We ran PBEsol on the (110) surface of Ti2RuAl [P4/mmm] (8.8 Å film) and found that its work function is 4.55 eV.

When the (10-10) surface plane of hexagonal tantalum nitride [P6_3/mmc] (thickness t = 7.7 Å) is calculated with r2SCAN+SOC, the work function is 3.98 eV. As measured, TaN (phase not stated) has a work function of 4.3 eV (film, approximate, gate metal).

We ran LDA on a 2D slab of orthorhombic titanium(III) oxychloride [Pmmn] (1 layer thick) and found that its work function is 5.35 eV.

We ran WC on a (0001) film of Cu3Sn (about 8 Å thick, with Ir for the outermost Sn) and found that its work function is 5.03 eV.

We ran r²SCAN on the (001) surface of CoPt [P2/m] (6.5 Å film) and found that its work function is 5.28 eV.

When the (11-20) surface of ZnAl3C3 [R3m] (6.8 Å film) is calculated with PBEsol, the work function is 4.92 eV.

When the (11-20) surface plane of trigonal silver subfluoride [P-3m1] (thickness t = 5.8 Å) is calculated with PBE+D4, the work function is 4.70 eV.

When the (110) surface plane of cubic Li3In [Fm-3m] (thickness t = 4.7 Å) is calculated with r²SCAN, the work function is 3.18 eV.

We ran PBEsol on the (110) surface of WP [I41md] (6.8 Å film) and found that its work function is 4.49 eV.

When a slab cut parallel to the (001) plane of tantalum carbide (t ≈ 11 Å, outermost Ta atoms replaced with Hf) is calculated with PBEsol, the work function is 3.20 eV.

We ran PBE+D3(BJ) on a 2D slab of orthorhombic BaZrTe6 [Amm2] (2L) (remark: doubtful) and found that its work function is 4.35 eV.

When a (100) film of MoPt (about 11 Å thick ({0001} on the underlying hexagonal axes), with Ti for the outermost Mo) is calculated with BLYP, the work function is 3.83 eV.

We ran r2SCAN+rVV10 on the (110) surface plane of cubic TaWMo2 [Fm-3m] (thickness t = 6.7 Å) and found that its work function is 4.80 eV.

We ran PBEsol on the (11-20) surface plane of WC-type vanadium nitride [P-6m2] (thickness t = 5.5 Å) and found that its work function is 4.14 eV. When VN (Fm-3m) is measured, the work function is 3.56 eV.

When the (010) surface plane of monoclinic Pd2GeSi [P2_1/m] (thickness t = 3.5 Å) is calculated with PBEsol, the work function is 4.62 eV.

When the (100) surface plane of tetragonal LaIrGe3 [I4mm] (thickness t = 8.9 Å) is calculated with revPBE, the work function is 3.84 eV.

We ran PBEsol on the (001) surface plane of monoclinic rhodium silicide [P2_1/c] (thickness t = 7.7 Å) and found that its work function is 4.90 eV.

When a sheet of Zr8S8Te5Se3 is calculated with HSE06 (remark: doubtful: the step to a band edge, which was taken from another method's bands, may not hold here), the work function is 4.93 eV.

We ran PBE on the (110) surface of rock-salt SnSe [Fm-3m] (10.5 Å film) and found that its work function is 4.01 eV. Experiment gives SnSe (Pnma) a work function of 3.9 eV.

We ran PBEsol on the (110) surface plane of monoclinic NaLiO4 [P2/m] (thickness t = 10.2 Å) and found that its work function is 4.74 eV.

When the (11-20) surface plane of trigonal calcium digermanide [P-3m1] (thickness t = 10.1 Å) is calculated with rev-vdW-DF2, the work function is 4.29 eV.

When the (001) surface plane of C49 hafnium disilicide [Cmcm] (thickness t = 3.7 Å) is calculated with PBE, the work function is 4.28 eV. Measurements on HfSi2 (Cmcm) find a work function of 4.51 eV (298 K).

When the (100) surface plane of monoclinic MoRuGe2 [P2_1] (thickness t = 4.9 Å) is calculated with r²SCAN, the work function is 4.42 eV.

We ran PBEsol on a (0001) film of Zr3Al (about 10 Å thick, with Hf for the outermost Zr) and found that its work function is 4.27 eV.

We ran PBE on the (100) surface plane of monoclinic Au2Cu5 [C2/m] (thickness t = 4.4 Å) and found that its work function is 4.84 eV.

When the (11-20) surface plane of delta-tungsten mononitride (thickness t = 10.0 Å) is calculated with PBEsol, the work function is 4.53 eV. When WN (phase not stated) is measured, the work function is 5 eV (capacitor top electrode material).

When the (001) surface plane of C54-titanium disilicide (thickness t = 10.6 Å) is calculated with PBE, the work function is 3.71 eV. In the lab, TiSi2 (Fddd) shows a work function of 3.95 eV.

We ran revPBE on the (110) surface of RhPt [P4/mmm] (3.8 Å film) and found that its work function is 5.41 eV.

We ran SCAN on the (100) surface of Ge2Si5C [I-4] (7.9 Å film) and found that its work function is 4.79 eV.

We ran PBEsol on the (100) surface of MnP-type PtGe [Pnma] (11.4 Å film) and found that its work function is 4.88 eV.

We ran r2SCAN+D3(BJ) on a 2D slab of 3R-MoSSe [R3m] (4L) (remark: doubtful) and found that its work function is 3.73 eV.

We ran vdW-DF on the (110) surface plane of tetragonal ZrTiN2 [P4/mmm] (thickness t = 6.6 Å) and found that its work function is 2.24 eV.